According to PBEsol, ZrCrPt6 (P4/mmm) (on the lattice of VCrPt6) has a net spin moment of 0.35 μ_B/atom.